First-principles data

Within r2SCAN-D4//ωB97X-D3(BJ), gaseous BCl2(NMe2) (name: dichloro(dimethylamino)borane) (remark: not checked against measurements; the ion is at best metastable; a dipole-bound anion wouldn't show in this basis) is found to have an electron affinity (adiabatic) of -0.43 eV.

Within HSE06, interstitial Mo in wurtzite BeO (space group P63mc) is found to have a nearest-neighbour distance dNN of Mo (neighbour: O), charge +3 of 1.98 angstrom, a nearest-neighbour distance dNN of Mo (neighbour: O), charge +2 of 2.02 angstrom, a nearest-neighbour distance dNN of Mo (neighbour: O), charge +1 of 2.07 angstrom, a nearest-neighbour distance dNN of Mo (neighbour: Be), charge 0 of 2.07 angstrom, a nearest-neighbour distance dNN of Mo (neighbour: Be), charge -2 of 1.92 angstrom and a nearest-neighbour distance dNN of Mo (neighbour: Be), charge -4 of 2.00 angstrom.

Within rev-vdW-DF2, the reaction Ru(dmbd)* + O* → Ru(CH3C(CH2)C(CH2)CH2)* + OH* on Ru(10-15) (dmbd: 2,3-dimethylbutadiene) (remark: this method puts whole depositions too far uphill) is found to have a ΔE_rxn (species adsorbed separately) of -0.20 eV.

AlI3 adsorbed on Al-terminated θ-CuAl2(001) precovered with 3.8 (Cp) per nm² (simulation cell of 1.83 nm² in the surface plane) was studied in r2SCAN+rVV10//rev-vdW-DF2 (remark: the same calculation in rev-vdW-DF2 missed its lab check on clean surfaces; the surface itself rearranges; the search may have missed a lower arrangement of the layer), where its adsorption energy E_ads (negative = bound) equals -1.56 eV.

Within ωB97X-D3(BJ), gaseous TaOI2⁻ (triplet, anion of: diiodooxotantalum) (remark: a ground state's spin is unsure) is found to have a harmonic vibrational frequency of mode 1 of 6 (ascending order) of 42 cm⁻¹, a harmonic vibrational frequency of mode 2 of 6 (ascending order) of 71 cm⁻¹, a harmonic vibrational frequency of mode 3 of 6 (ascending order) of 140 cm⁻¹, a harmonic vibrational frequency of mode 4 of 6 (ascending order) of 162 cm⁻¹, a harmonic vibrational frequency of mode 5 of 6 (ascending order) of 220 cm⁻¹ and a harmonic vibrational frequency of mode 6 of 6 (ascending order) of 968 cm⁻¹.

the elementary step CH3CO* + * → CH3C* + O* on Ir(111) was studied in rev-vdW-DF2 (remark: this method missed its lab check), where its ETS − EIS, with the adsorbed reactant as initial state equals 1.46 eV.

Interstitial H in VSi2 (space group P6222) (another low site, H next to 2 V and 2 Si, 1.62 Å from the nearest ideal Si site) was studied in r2SCAN (remark: rough, from a coarse k-mesh), where its relaxation volume ΔV_rel equals 2.8 Å³.

Within HSE06 ΔSCF on r2SCAN geometries, a Ga atom (with a share of the trapped electrons; neighbours O at 1.87, 1.90 and 1.97 Å; nearest metal In at 2.65 Å; 1.51 Å from the defect) at an O vacancy (charge 0; the missing O was bonded to 1 In and 2 Ga; nearest metals Ga at 1.5 Å, In at 1.7 Å, Ga at 2.9 Å, In at 3.0 Å and Zn at 3.2 Å) in amorphous In-Ga-Zn oxide (In:Ga:Zn = 4:2:3) (remark: not checked against measurements; a learned potential made the glass) is found to have a XPS chemical shift ΔEb of the Ga 2p level relative to its mean in the defect-free film of -0.41 eV.

A Ga atom (neighbours O at 1.84, 2.00, 2.03 and 2.10 Å; H at 1.61 Å; nearest metal In at 3.08 Å; 1.61 Å from the defect) at an O vacancy holding one H (charge +1; as H on metal; the missing O was bonded to 1 In and 2 Ga; nearest metals Ga at 1.8 Å, In at 2.2 Å, Ga at 2.9 Å, Ga at 3.4 Å and Ga at 3.6 Å) in amorphous phase of In-Ga-Zn-O with 2:3:1 cation stoichiometry was studied in r2SCAN (remark: not checked against measurements; a learned potential made the glass; includes a lasting rearrangement of the glass; without the cell's charged background, about 0.2 eV higher per unit of positive charge; with the core hole its sign may differ), where its initial-state Ga 1s core-level binding energy shift relative to the Ga average in the defect-free film equals 0.39 eV and its defect-induced initial-state shift in the Ga 1s binding energy of the same atom equals -0.03 eV.

ethanethiol on the bare GaN(10-10) surface (undissociated, 1.01 molecules/nm²) was studied in RPBE-D3//r2SCAN+rVV10 (remark: not checked against measurements; at best metastable, as a reacted form is lower in r2SCAN+rVV10), where its adsorption energy (negative if bound) equals -1.18 eV.

Within RPBE//r2SCAN+rVV10, the etch step *Al + *NH2 + HF(g) + NH3(g) → *Al-F + NH3(g) + NH3(g) (HF turning NH2 into NH3, with NH3 as the proton's relay) on AlN(0001) with 3 NH2 + 1 NH3 per four top-layer Al atoms, one on each (periodic slab with a lateral area of 1.00 nm²) (remark: not checked against measurements; the polar slab has an unscreened field) is found to have a barrier height ΔE‡ above the adsorbed pre-reaction complex of 1.93 eV, a transition-state energy relative to the separated reactants of 1.38 eV and a back-reaction barrier from an intermediate of 0.44 eV.

Within r2SCAN-D4/SMD//B3LYP-D4 with no outer waters, the aqueous equilibrium [TaO(OH)3(H2O)2] + H4SiO4 ⇌ [Ta(H3SiO4)(OH)4(H2O)] + H2O (ligand, in any protonation state: silicate) (remark: not checked against measurements, and ωB97M-V/SMD's mean absolute error on binding constants is 8.1 log units) is found to have a decimal logarithm of the equilibrium constant K at 25 °C of 5.0.

An O atom (bonded to 2 In and 1 Ga; 3.77 Å from the defect) at an O vacancy (charge 0; the missing O was bonded to 1 In and 2 Zn; nearest metals Zn at 1.7 Å, Zn at 1.7 Å, In at 2.5 Å, Ga at 3.6 Å and Zn at 3.6 Å) in melt-quenched amorphous InGaZnO4 (quench rate 270 K/ps) was studied in r2SCAN (remark: not checked against measurements; a learned potential made the glass; with the core hole its sign may differ), where its initial-state O 1s core-level binding energy shift relative to the O average in the defect-free film equals -0.18 eV and its defect-induced initial-state shift in the O 1s binding energy of the same atom equals 0.18 eV.

Within ωB97M-V/SMD//B3LYP-D4, the fifth transition state in the aqueous cleavage of the Si-N bond of Si(NH2)3-N(CH3)SiH3 (a cluster model of SiCN) by acid hydrolysis with H3O⁺ (3 further explicit waters, etchant at 1 mol/L, associative path; at this point: H transfer) is found to have a Wiberg bond order (WBO) of the silicon–nitrogen bond to the leaving group of 0.54, an IAO charge on the central Si atom of 1.72 e and an IAO charge q(N) of the leaving atom of -0.88 e.

Within PBE0-D3(BJ)//ωB97X-D3(BJ), the gas-phase dissociative ionization e⁻ + HfCp(NMe2)3 → HfCp(NMe2)2⁺ + NMe2 + 2 e⁻ (remark: not checked against measurements) is found to have a thermochemical threshold Eth(0 K) of 8.95 eV.

Within scalar-relativistic r2SCAN, an isolated Ca⁰–I⁰ atom pair (for the lowest-energy unrestricted determinant found) is found to have a number of unpaired electrons (nα − nβ) at r = 0.6 Å of 1, a number of unpaired electrons (nα − nβ) at r = 0.7 Å of 1, a number of unpaired electrons (nα − nβ) at r = 0.8 Å of 1, a number of unpaired electrons (nα − nβ) at r = 0.9 Å of 1, a number of unpaired electrons (nα − nβ) at r = 1 Å of 1 and a number of unpaired electrons (nα − nβ) at r = 1.1 Å of 3.

the aqueous half-reaction [Cu(C5H7NO4)(H2O)3] + e⁻ ⇌ [Cu(C5H7NO4)(H2O)]⁻ + 2 H2O (ligand, in any protonation state: L-glutamate) was studied in ωB97M-V/SMD//B3LYP-D4 with no outer waters and a literature proton hydration energy (remark: this method missed its lab check; the method's mean absolute error on like measurements is 0.49 V), where its standard electrode potential vs SHE equals 0.17 V.

Within RPBE on rescaled r2SCAN geometries, a free-standing 0.72 nm thick (100) film of NiAl (space group Pm-3m, no. 221) (5 atomic layers thick, Al-terminated top and bottom, top side covered with 6.1 ordered O adatoms per nm²) (remark: not checked against measurements) is found to have an E_ads per O atom (vs. ½ O2, negative = exothermic, ZPE excluded) of -3.56 eV.

The (H(i)–V(Si)) defect complex in diamond cubic Si (charge -1, spin 1, about C3v symmetry, nucleus: Si with 4 Si at 2.36 to 2.37 Å, 2.37 Å from the atom with the most spin, mean of 6 alike) was studied in DD-PBE0 on HSE06 geometries (remark: the ground state is unsure), where its net spin within the atom's Voronoi cell equals 0.047 electrons.

the reaction B2* → 2 B* on Si-terminated IrSi(011) (axes b < a < c) was studied in optB88-vdW//rev-vdW-DF2 (remark: the same calculation in rev-vdW-DF2 missed its lab check), where its ETS − EIS, with the adsorbed reactant as initial state equals 1.25 eV.

the reaction Ru(acac)(CO)* → Ru(acac)* + CO* on Al-terminated RuAl(100) (acac: acetylacetonate) was studied in harmonic transition-state theory on RPBE//rev-vdW-DF2 (remark: the saddle has no imaginary mode on a rigid slab; the barrier may be too low, as DFT didn't follow the whole path), where its log10 of the rate constant of the forward reaction in s⁻¹ at 200 °C equals -12.4, its log10 of the rate constant of the forward reaction in s⁻¹ at 300 °C equals -8.1, its log10 of the rate constant of the forward reaction in s⁻¹ at 400 °C equals -5.1 and its log10 of the reverse rate coefficient in s⁻¹ per surface site at 300 °C, for unit coverages of the reacting species equals 0.0.

the gas-phase ion-pair formation e⁻ + GaHMe2 → GaMe2⁺ + H⁻ + e⁻ was studied in PBE0-D3(BJ)//ωB97X-D3(BJ) (remark: not checked against measurements), where its thermochemical threshold Eth(0 K) equals 8.61 eV.

Within CCSD(T)//ωB97X-D3(BJ), the gas-phase dissociative ionization e⁻ + RhCl(PF3) → RhCl + PF3⁺ + 2 e⁻ (remark: not checked against measurements; a ground state's spin is unsure) is found to have a thermochemical threshold Eth(0 K) of 13.24 eV.

Within HISS, the Au(Hf) defect in monoclinic HfO2 (space group P21/c, no. 14) (net spin moment: 0 μB for charge +1, 1 μB for charge 0, metastable defect configuration for charge 0) (remark: one charge is never the lowest (negative U); such barriers missed their lab check, and real ones can be far lower) is found to have a Marcus barrier for electron capture in charge state +1 of 1.58 eV.